transition-state theory on rev-vdW-DF2//r2SCAN+rVV10 predicts that the reaction HfCl4 → HfCl3* + Cl* at a full inhibitor layer of 1,2,4-triazole (bound by triazole + OH* → C2H2N3* + H2O; 4.2 per nm²), less one molecule per cell, on amorphous HfO₂ surface with an OH density of 6.7 nm⁻² (1.19 nm² supercell, gas pressure 10 Pa) (remark: not checked against measurements; an unconfirmed saddle; one patch of a glass that a learned potential made; the product can fall back, so it assumes a further step that takes 1 s; with estimated vibrations) has a log10 of net reaction events per site per second at 150 °C, disregarding competing reactions of -1.5, a log10 of net reaction events per site per second at 250 °C, disregarding competing reactions of -2.7 and a log10 of net reaction events per site per second at 350 °C, disregarding competing reactions of -4.4.

transition-state theory on optB88-vdW//r2SCAN+rVV10 predicts that the reaction ZrCp(NMe2)3 → Zr(NMe2)3* + C5H5* (ZrCp(NMe2)3 = (cyclopentadienyl)tris(dimethylamido)zirconium) on bare TiN(100) (1.16 nm² cell, gas at 10 Pa) (remark: r2SCAN+rVV10 missed its lab check on sticking probabilities; crowded by its periodic images; from a constrained structure, not a true saddle; with estimated vibrations) has a log10 of the surface reaction rate constant relative to the adsorbed state, k in s⁻¹, T = 250 °C of 2.2.

transition-state theory on rev-vdW-DF2//r2SCAN+rVV10 gives the reaction O-H* + Hf(NMe2)4 → O-Hf(NMe2)3* + HNMe2 (Hf(NMe2)4 = tetrakis(dimethylamido)hafnium) at a full inhibitor layer of aniline (bound by aniline → C6H6N* + H*; 1.4 per nm²) on SiO₂ (amorphous, dried, strained exposed Si, 1.4 free OH/nm²) (1.45 nm² supercell, gas pressure 10 Pa) (remark: not checked against measurements; from a constrained structure, not a true saddle; one patch of a glass that a learned potential made; the slab has a lower form; with estimated vibrations) a log10 of net reaction events per site per second at 150 °C, disregarding competing reactions of 4.1, a log10 of net reaction events per site per second at 250 °C, disregarding competing reactions of 3.0 and a log10 of net reaction events per site per second at 350 °C, disregarding competing reactions of 1.7.

transition-state theory on r2SCAN+rVV10 gives the reaction HfCl4 → HfCl3* + Cl* at a full inhibitor layer of butyltrihydroxysilane (bound by Si(nBu)(OH)3 → SiC4H11O3* + ½ H2; 5.1 per nm²) on bare Ru(0001) (1.57 nm² cell, gas at 10 Pa) (remark: not checked against measurements; from a constrained structure, not a true saddle; the inhibitors move aside, over an unknown barrier; the top may be a constrained point on the way into the layer; the top of the way in, as none of the reaction's own was located; with estimated vibrations) an Ea(from adsorbed state, 250 °C) in the Arrhenius rate law of 0.56 eV, a base-10 logarithm of the Arrhenius A factor for reaction from the adsorbed precursor state in s⁻¹ at 250 °C of 12.4, a log10 of the surface reaction rate constant relative to the adsorbed state, k in s⁻¹, T = 250 °C of 7.0, a log kb (base 10, backward reaction, s⁻¹) at 250 °C of 3.9 and a log10 of the forward rate per site in s⁻¹ at 250 °C, ignoring the reverse reaction of -3.0.